First-principles data

When the gas-phase dissociation SiMe(OH)2 → Si(OH)2 + CH3 is calculated with PBE0-D3(BJ)//ωB97X-D3(BJ) (remark: not checked against measurements), the energy required to break the bond at T = 0 K is 1.86 eV.